Formula; Space group; Theory; Result
WTlOI4; C2/m, No. 12; r²SCAN; electronic DOS in a window of about ±0.4 eV centered on the Fermi energy 0.443 states/eV per atom
Rh4Ni; C2/m, No. 12; PBEsol; "electronic DOS in a window of about ±0.4 eV centered on the Fermi energy 1.469 states/eV per atom; spin polarization ratio near the Fermi energy -6.97 %; maximum zone-centre phonon frequency ω_max of the modelled cell 272.0 cm^-1; maximum atom-resolved spin moment 0.483 μ_B"
Cu2VTe3S; Cm, No. 8; HSE06+D3(BJ); "electronic DOS in a window of about ±0.4 eV centered on the Fermi energy 0.343 states/eV per atom; mixing enthalpy with respect to P-42m Cu2VS4 and P-42m Cu2VTe4 -22.26 meV atom⁻¹"
Pt2Pd2Te6SeS; Cm; HSE06+D3(BJ); "electronic DOS in a window of about ±0.4 eV centered on the Fermi energy 0.349 states/eV per atom; mixing enthalpy with respect to P3m1 PtPdTe3Se and P3m1 PtPdTe3S 1.427 meV atom⁻¹"
Ba4GeAs; P4/mmm, No. 123; SCAN; electronic DOS in a window of about ±0.4 eV centered on the Fermi energy 0.525 states/eV per atom
Ta5TiCN5; P3m1, No. 156; r2SCAN+SOC; electronic DOS in a window of about ±0.4 eV centered on the Fermi energy 0.412 states/eV per atom
BaSrLa2Au8; Immm, No. 71; PBEsol; "electronic DOS in a window of about ±0.4 eV centered on the Fermi energy 0.566 states/eV per atom; maximum zone-centre phonon frequency ω_max of the modelled cell 135.0 cm^-1; mixing enthalpy with respect to P6/mmm BaLaAu4 and P6/mmm SrLaAu4 1.473 meV atom⁻¹"
MoFe4; Fmmm; LDA; "electronic DOS in a window of about ±0.4 eV centered on the Fermi energy 0.948 states/eV per atom; spin polarization ratio near the Fermi energy 9.91 %; maximum atom-resolved spin moment 2.387 μ_B"